First-principles data

Q: What does PBE give for neutral Au on the Pt site (Au_Pt) in L12 Au3Pt (32-atom cell, Pt-rich) (remark: doubtful: it includes the strain energy of another functional's geometry)?
A: The formation energy is -0.32 eV.

Task: estimate the LDA result for a neutral O vacancy in stishovite (SiO2) [P42/mnm] (24-atom cell, Si-rich) (remark: doubtful: it includes the strain energy of another functional's geometry).
Answer: formation energy 2.39 eV